{"formula": "(Sr, Nb)-codoped t-ZrO₂ (P42/nmc) with dopants on 3.12% and 6.25% of cation sites, respectively", "case": "stress-free, one quasi-random Zr29Nb2SrO64 cell", "xc": "r2SCAN+rVV10", "mean Z* of Nb [e]": 6.10, "mean Z* of Zr [e]": 5.47, "mean Z* of Sr [e]": 2.57, "mean Z* of O [e]": -2.71}